| Formula | Symmetry | System | Theory | Remark | Result | observed |
|---|---|---|---|---|---|---|
| rhombohedral BiInSe3 | R3m | N(Se), position 3a, x/a = 0, y/b = 0, z/c = 0.39 | HSE06 hybrid DFT | - | transition level above valence band (0/-1) 0.00 eV; transition level below conduction band (0/-1) 1.22 eV | - |
| alpha'-distrontium silicate (100) surface | - | terminated by Sr over O, 2 O, Si and Sr2O2 | r2SCAN meta-GGA | - | surface energy 1.09 J/m² | - |
| orthorhombic PbSe (lead monoselenide) | Cmcm | (131) surface, terminated by PbSe over PbSe, from the bulk band edges | r2SCAN+rVV10 | - | electron affinity 3.74 eV | PbSe (Fm-3m): electron affinity 4.2 eV |
| tetragonal ThAu2Si2 (103) surface | I4/mmm | terminated by Au over Si | r2SCAN meta-GGA | - | outer atoms move out from slab middle (Au) -0.32 Å | - |
| La5Mo2O12 | P1 | (010) surface, ending in 3 O (out of 4 O) over 2 La, from the bulk band edges | HSE06 hybrid DFT | - | ionization potential 3.92 eV | - |
| tetragonal CdZn4Se5 | I-4m2 | Li(Cd) | r2SCAN with HSE06 band edges | further charges may be stable | unpaired electrons (charge 0) 1; unpaired electrons (charge -1) 0.00 | - |
| α-quartz silicon(IV) oxide | - | As(Si)–F(i) pair | HSE06 hybrid DFT | F_i can rearrange into a lower defect | binding energy (positive if they attract) (Fermi level at mid-gap) 1.85 eV; binding energy (positive if they attract) (between neutral defects) 4.25 eV | - |
| hexagonal La3CuGeSe7 | P63 | Cu(La), at the defect's most favorable μ limit | r2SCAN+rVV10 with HSE06 band edges | - | formation energy with Fermi level in mid gap 1.21 eV | - |
| Y5Ir2O12 | C2/m | (001) surface, ending in half a plane of Ir over 2 O | r2SCAN meta-GGA | - | tensile surface stress averaged over directions 4.6 N/m | - |
| monoclinic gallium sesquioxide | - | Be(Ga)–Be(Ga) pair | HSE06 hybrid DFT | the host may rearrange around Be_Ga–Be_Ga(+2) | net spin moment (charge +2) 2 μB | - |
| tetragonal strontium titanium trioxide | - | diffusion of interstitial Si, q = +4 | r2SCAN meta-GGA | - | migration barrier (in all three dimensions) 1.46 eV | - |
| johachidolite CaAlB3O7 (201) surface | - | terminated by O over 2 B, a half-occupied layer of Ca, 2 O and 2 O, from the bulk band edges | HSE06 hybrid DFT | - | electron affinity 0.24 eV | - |
| orthorhombic La5Rh4 (001) surface | Pnma | terminated by 2 La over 2 La and Rh | r2SCAN meta-GGA | - | surface energy 0.88 J/m² | - |
| cubic yttrium sesquioxide | - | V(Y), position 8a, x/a = 0, y/b = 0, z/c = 0 | r2SCAN with HSE06 band edges | - | unpaired electrons (charge -2) 1; unpaired electrons (charge -3) 0.00 | - |
| tetragonal AgCuAl2Se4 | I-42m | V(Se) | r2SCAN with HSE06 band edges | - | zero phonon line (hole capture at charge -1) 1.06 eV; relaxation energy (hole capture at charge -1) 0.06 eV; emission peak if radiative (hole capture at charge -1) 1.00 eV; emission width at 300 K (hole capture at charge -1) 0.13 eV | - |
| tetragonal YZnAsO | P4/nmm | excess electron self-trapped as a small polaron | r2SCAN meta-GGA | no self-trapped carrier was found | trapping energy 0.00 eV | - |
| Mg2Ti3O8 | C2/m | (110) surface, ending in O over O and MgTi | r2SCAN meta-GGA | - | surface energy 0.98 J/m² | - |
| orthorhombic CaIn2S4 (calcium indium sulfide) | Cccm | F(S), Wyckoff position 8l (0.21, 0.93, 0), growth limit with the lowest defect formation energy | r2SCAN with HSE06 band edges | further charges may be stable | formation energy with Fermi level in mid gap 1.17 eV | - |
| TiCu3 | Pmmn | - | r2SCAN meta-GGA | - | nearest neighbours (Cu–Cu) 2.51 Å; nearest neighbours (Ti–Cu) 2.56 Å | - |
| double perovskite La2MgPtO6 | - | - | r2SCAN meta-GGA | - | volume 12.5 Å³ per atom | - |
| tetragonal K2UO4 (potassium monouranate) | I4/mmm | excess electron self-trapped as a small polaron | r2SCAN meta-GGA | - | trapping energy 0.76 eV; level below conduction band 1.54 eV; distortion energy 0.78 eV; hopping barrier 0.23 eV | - |
| spinel Y2ZnSe4 | - | N(Se) | r2SCAN+rVV10 with HSE06 band edges | - | transition level above valence band (+1/-1) 0.20 eV; transition level below conduction band (+1/-1) 0.86 eV | - |
| orthorhombic Mg2(SeO3)F2 | Pnma | Sc(Mg) | r2SCAN with HSE06 band edges | further charges may be stable | transition level above valence band (+1/-1) 4.30 eV; transition level below conduction band (+1/-1) 2.50 eV | - |
| InGa3O6 | P-1 | Mg on In's site | r2SCAN with HSE06 band edges | further charges may be stable | zero phonon line (electron capture at charge 0) 2.40 eV; relaxation energy (electron capture at charge 0) 1.06 eV; mean phonon energy (electron capture at charge 0) 55 meV; lower bound on the Huang Rhys factor (electron capture at charge 0) 19.1; classical barrier to nonradiative capture (electron capture at charge 0) 0.43 eV; emission peak if radiative (electron capture at charge 0) 1.34 eV | - |